According to r2SCAN on r2SCAN+rVV10 geometries, the reaction Al-N + NH3 → Al-NH2 + H-N of one molecule with one Al-N bond in amorphous Al3O3N network (lowest value found among bonds of this type) (remark: barely checked against measurements; a learned potential made the glass; probably about 0.2 eV too low, to judge by coupled cluster on molecules; the search is unsure in glasses with a metal; the molecule may have easier ways to react) has an E(TS) − E(free molecule) − E(empty glass) of 1.39 eV. According to HSE06-D3(BJ)//r2SCAN+rVV10, the etch step (*Ge)2(*GeH)Ge(OCH3) + HCl(g) → (*Ge)2GeCl(OCH3) + *GeH2 (HCl breaking the Ge-Ge dimer bond) on H-Ge(100) surface (2×1, 1 H on each dimer atom) (in-plane cell area of 1.28 nm²) (remark: r2SCAN+rVV10 missed its lab check on barriers) has an ETS (relative to separated reactants) of 1.13 eV and a reverse barrier of 1.80 eV. At the r2SCAN on r2SCAN+rVV10 geometries level, the reaction Si-N + HCl → Si-Cl + H-N of one molecule with one Si-N bond in a-SiCN:H with 21 at.% H (modeled as Si46N32C26H28) (one representative 1.73 Å bond, attacked Si coordinated by 2 N and 2 C, leaving N by 3 Si at 121° and 122° to that bond) (remark: barely checked against measurements; the glass is a bond-switching model; this glass's gap and easiest reactions may be those of defects; probably about 0.2 eV too low, to judge by coupled cluster on molecules; the attacked bond doesn't fully break) shows an E(TS) − E(free molecule) − E(empty glass) of 2.31 eV and an activation energy Ea from the lowest-energy pre-reaction state at the bond of 1.02 eV. At the r2SCAN on r2SCAN+rVV10 geometries level, the reaction Si-H + HCl → Si-Cl + H2 of one molecule with one Si-H bond in hydrogenated amorphous silicon, with 10% H (modelled as H12Si108) (at one 1.49 Å bond picked for a low transition state, with the attacked Si bonded to H at 1.49, Si at 2.40, Si at 2.44 and Si at 2.47 Å, and the leaving H to 1 Si) (remark: barely checked against measurements; a learned potential made the glass; other bonds change too; some cells of the glass have a lower form; probably about 0.2 eV too low, to judge by coupled cluster on molecules; the highest of 2 saddles; a higher saddle may lie on the way) shows an E(TS) − E(free molecule) − E(empty glass) of 0.89 eV.